Simulation summary

According to CCSD(T)//ωB97X-D3(BJ), the EI fragmentation Co(CO)2(NO)(NH3) + e⁻ → [NO]⁺ + Co(CO)2(NH3) + 2e⁻ (gas phase) (remark: not checked against measurements; some of this molecule's thresholds have a large triples correction; spin-contaminated) has a thermochemical threshold energy at 0 K of 11.43 eV.
At the CCSD(T)//ωB97X-D3(BJ) level, the gas-phase dissociative ionization e⁻ + SnCl2(OEt) → SnCl(OEt) + Cl⁺ + 2 e⁻ (remark: not checked against measurements) shows a thermochemical threshold energy at 0 K of 14.63 eV.
According to B2GP-PLYP-D3(BJ)//ωB97X-D3(BJ), the gas-phase ion-pair formation e⁻ + CoH(iPr-amd) → Co(iPr-amd)⁺ + H⁻ + e⁻ (iPr-amd: N,N'-diisopropylacetamidinato) (remark: not checked against measurements) has a thermochemical threshold energy at 0 K of 8.36 eV.
According to r2SCAN-D4//ωB97X-D3(BJ), the gas-phase dissociative electron attachment e⁻ + La(NMe2)3 → La(NMe2)2 + NMe2⁻ (remark: not checked against measurements) has a thermochemical threshold energy at 0 K of 2.75 eV.
At the ωB97M-V//ωB97X-D3(BJ) level, the gas-phase dissociative ionization e⁻ + ScCp2Br → ScCpBr⁺ + Cp + 2 e⁻ (remark: not checked against measurements) shows a thermochemical threshold energy at 0 K of 10.24 eV.
According to PBE0-D3(BJ)//ωB97X-D3(BJ), the gas-phase ion-pair formation e⁻ + Ti(SiH3)(NMe2)3 → Ti(SiH3)(NMe2)2⁻ + NMe2⁺ (rearranged) + e⁻ (remark: not checked against measurements) has a thermochemical threshold energy at 0 K of 8.51 eV.
According to PBE0-D3(BJ)//ωB97X-D3(BJ), the gas-phase dissociative ionization e⁻ + Cr(C2H4)(CO)5 → Cr(C2H4)(CO)4 + CO⁺ + 2 e⁻ (remark: not checked against measurements) has a thermochemical threshold energy at 0 K of 15.45 eV.
At the CCSD(T)//ωB97X-D3(BJ) level, the gas-phase dissociative electron attachment e⁻ + GeMe3(NCO) → GeMe2(NCO) + CH3⁻ (remark: not checked against measurements) shows a thermochemical threshold energy at 0 K of 3.43 eV.
According to r2SCAN-D4//ωB97X-D3(BJ), the gas-phase dissociative ionization e⁻ + La(vinyl)3 → La(vinyl)2⁺ + C2H3 + 2 e⁻ (remark: not checked against measurements) has a thermochemical threshold energy at 0 K of 7.89 eV.
At the PBE0-D3(BJ)//ωB97X-D3(BJ) level, the gas-phase ion-pair formation e⁻ + Pt(OH)(hfac) → Pt(OH)⁺ + hfac⁻ + e⁻ (hfac: hexafluoroacetylacetonato) (remark: not checked against measurements) shows a thermochemical threshold energy at 0 K of 8.76 eV.
According to ωB97M-V//ωB97X-D3(BJ), the gas-phase dissociative ionization e⁻ + Cr(CO)4(PMe3) → Cr(CO)4 + PMe3⁺ + 2 e⁻ (remark: not checked against measurements) has a thermochemical threshold energy at 0 K of 9.60 eV.
According to B2GP-PLYP-D3(BJ)//ωB97X-D3(BJ), the gas-phase dissociative ionization e⁻ + Ge(NMe2)4 → Ge(NMe2)3 + NMe2⁺ (rearranged) + 2 e⁻ (remark: not checked against measurements) has a thermochemical threshold energy at 0 K of 8.89 eV.